Simulation summary

When an O atom (bonded to 3 Ga; 2.63 Å from the defect) at an O vacancy (charge +2; the missing O was bonded to 3 Ga; nearest metals Ga at 1.5 Å, Ga at 2.0 Å, Ga at 2.8 Å, Ga at 3.0 Å and Ga at 3.4 Å) in Ga-Zn-O in the amorphous phase (Ga:Zn at. ratio 5:1) is calculated with r²SCAN (remark: such values missed their lab check; a learned potential made the glass), the C_Q(¹⁷O) is 4.68 MHz and the η_Q is 0.40.
When an O atom (bonded to 2 Ga and 1 Zn; 3.29 Å from the defect) at an O vacancy holding one H (charge +1; as H on metal; the missing O was bonded to 2 In, 1 Ga and 1 Zn; nearest metals Ga at 1.8 Å, Zn at 2.1 Å, In at 2.2 Å, In at 2.5 Å and In at 3.4 Å) in amorphous phase of In-Ga-Zn-O with 3:2:1 cation stoichiometry is calculated with r²SCAN (remark: such values missed their lab check; a learned potential made the glass), the C_Q(¹⁷O) is 5.56 MHz and the η_Q is 0.20.
We ran LAK on r²SCAN geometries on an O atom (bonded to 1 Ga and 3 Zn; 3.02 Å from the defect) at an O vacancy holding one H (charge +1; as H on metal; the missing O was bonded to 1 Ga and 2 Zn; nearest metals Ga at 1.7 Å, Zn at 1.9 Å, Zn at 2.1 Å, Ga at 3.2 Å and Zn at 3.2 Å) in Ga-Zn-O in the amorphous phase (Ga:Zn at. ratio 1:5) (remark: such values missed their lab check; a learned potential made the glass) and found that its C_Q(¹⁷O) is 3.06 MHz.
When an O atom (bonded to 2 In and 1 Ga; 2.24 Å from the defect) at an O vacancy holding one H (charge +1; as H on metal; the missing O was bonded to 3 In and 1 Ga; nearest metals In at 2.0 Å, In at 2.1 Å, Ga at 2.1 Å, In at 2.7 Å and Ga at 3.7 Å) in In-Ga-O in the amorphous phase (In:Ga at. ratio 3:1) is calculated with r²SCAN (remark: such values missed their lab check; a learned potential made the glass), the C_Q(¹⁷O) is 6.40 MHz and the η_Q is 0.20.
When an O atom (bonded to 1 In and 2 Ga at 1.87 to 2.16 Å) in In-Ga-O in the amorphous phase (In:Ga at. ratio 2:1) (quenched structure 6, no defects) is calculated with r²SCAN (remark: such values missed their lab check; a learned potential made the glass), the C_Q(¹⁷O) is 4.36 MHz and the η_Q is 0.17.
When an O atom (bonded to 1 Ga and 2 Zn; 2.42 Å from the defect) at an O vacancy (charge +2; the missing O was bonded to 2 Ga and 1 Zn; nearest metals Zn at 1.8 Å, Ga at 2.0 Å, Ga at 2.4 Å, Ga at 3.0 Å and Zn at 3.2 Å) in Ga-Zn-O in the amorphous phase (Ga:Zn at. ratio 1:1) is calculated with LAK on r²SCAN geometries (remark: such values missed their lab check; a learned potential made the glass), the C_Q(¹⁷O) is 4.77 MHz.
When an O atom (bonded to 1 In and 3 Zn; 3.24 Å from the defect) at interstitial H (charge -1; as a hydroxyl; nearest metals Zn at 2.4 Å, Zn at 2.5 Å, In at 2.9 Å, Zn at 3.0 Å and In at 3.1 Å) in In-Zn-O in the amorphous phase (In:Zn at. ratio 1:2) is calculated with r²SCAN (remark: such values missed their lab check; a learned potential made the glass; it may ionize in a larger cell; metals trap two of the electrons, and in HSE06 such forms are almost never as stable as charge +1; includes a lasting rearrangement of the glass), the C_Q(¹⁷O) is 0.57 MHz and the η_Q is 0.89.
When an O atom (of a hydroxyl; neighbours Ga at 1.91 Å (which has 6 O), Ga at 2.13 Å (4 O), Ga at 2.18 Å (5 O); H at 0.978 Å; 0.98 Å from the defect) at interstitial H (charge -1; as a hydroxyl; nearest metals Ga at 2.2 Å, Ga at 2.3 Å, Ga at 2.3 Å, Ga at 2.6 Å and Ga at 2.7 Å) in amorphous In-Ga oxide (In:Ga = 1:5) is calculated with LAK on r²SCAN geometries (remark: such values missed their lab check; a learned potential made the glass; metals trap two of the electrons, and in HSE06 such forms are almost never as stable as charge +1; includes a lasting rearrangement of the glass; the sign means little, as η is near 1), the C_Q(¹⁷O) is -5.03 MHz and the η_Q is 0.76.
We ran LAK on r²SCAN geometries on an O atom (bonded to 3 In and 1 Zn; to 3 In without the defect; 2.98 Å from the defect) at an O vacancy holding one H (charge -1; as H on metal; the missing O was bonded to 2 In and 2 Zn; nearest metals In at 1.6 Å, In at 2.0 Å, Zn at 2.1 Å, Zn at 3.2 Å and Zn at 3.5 Å) in amorphous In-Ga-Zn oxide (In:Ga:Zn = 5:1:3) (remark: such values missed their lab check; a learned potential made the glass; metals trap two of the electrons, and in HSE06 such forms are almost never as stable as charge +1) and found that its C_Q(¹⁷O) is 3.07 MHz.
When an O atom (bonded to 3 In at 2.08 to 2.15 Å) in In-Zn-O in the amorphous phase (In:Zn at. ratio 5:1) (quenched structure 6, no defects) is calculated with r²SCAN (remark: such values missed their lab check; a learned potential made the glass; the sign means little, as η is near 1), the C_Q(¹⁷O) is 2.67 MHz and the η_Q is 0.91.
We ran r²SCAN on an O atom (neighbours Ga at 1.83 Å (which has 4 O), Zn at 1.93 Å (4 O), Zn at 1.98 Å (5 O); 3.64 Å from the defect) at an O vacancy with one H 4.0 Å away (charge -1; as H on metal; the missing O was bonded to 1 In, 1 Ga and 1 Zn; the metals nearest to the vacant site are Ga at 1.4 Å, In at 1.7 Å, Zn at 2.2 Å, Zn at 3.3 Å and In at 3.5 Å) in amorphous InGaZnO4 (remark: such values missed their lab check; a learned potential made the glass; metals trap two of the electrons, and in HSE06 such forms are almost never as stable as charge +1) and found that its C_Q(¹⁷O) is 4.47 MHz and its η_Q is 0.36.
We ran HSE06 on r²SCAN geometries on an O atom (bonded to 3 Ga at 1.85 to 2.02 Å) in amorphous In-Ga oxide (In:Ga = 1:2) (defect-free, quenched sample 7) (remark: such values missed their lab check; a learned potential made the glass) and found that its C_Q(¹⁷O) is 6.38 MHz.
When an O atom (bonded to 2 In and 1 Zn; 3.93 Å from the defect) at an O vacancy holding one H (charge -1; as H on metal; the missing O was bonded to 4 In; nearest metals In at 2.0 Å, In at 2.5 Å, In at 2.5 Å, Ga at 2.7 Å and In at 3.2 Å) in amorphous In-Ga-Zn oxide (In:Ga:Zn = 10:1:1) is calculated with HSE06 on r²SCAN geometries (remark: such values missed their lab check; a learned potential made the glass; it may ionize in a larger cell; metals trap two of the electrons, and in HSE06 such forms are almost never as stable as charge +1; includes a lasting rearrangement of the glass), the C_Q(¹⁷O) is 2.86 MHz.
We ran r²SCAN on an O atom (bonded to 2 Ga and 1 Zn at 1.83 to 2.00 Å) in Ga-Zn-O in the amorphous phase (Ga:Zn at. ratio 2:1) (quenched structure 4, no defects) (remark: such values missed their lab check; a learned potential made the glass) and found that its C_Q(¹⁷O) is 5.56 MHz and its η_Q is 0.23.
When an O atom (of a hydroxyl; neighbours Zn at 2.07 Å (which has 4 O), In at 2.18 Å (6 O), In at 2.38 Å (5 O); H at 0.972 Å; 0.97 Å from the defect) at interstitial H (charge -1; as a hydroxyl; nearest metals Zn at 2.5 Å, In at 2.5 Å, Zn at 2.5 Å, Zn at 2.6 Å and In at 2.7 Å) in amorphous phase of In-Ga-Zn-O with 2:1:3 cation stoichiometry is calculated with HSE06 on r²SCAN geometries (remark: such values missed their lab check; a learned potential made the glass; it may ionize in a larger cell; metals trap two of the electrons, and in HSE06 such forms are almost never as stable as charge +1), the C_Q(¹⁷O) is -6.00 MHz and the η_Q is 0.29.
We ran r²SCAN on an O atom (bonded to 4 In at 2.10 to 2.17 Å) in amorphous phase of In-Ga-Zn-O with 4:1:1 cation stoichiometry (quenched structure 5, no defects) (remark: such values missed their lab check; a learned potential made the glass) and found that its C_Q(¹⁷O) is 1.51 MHz and its η_Q is 0.55.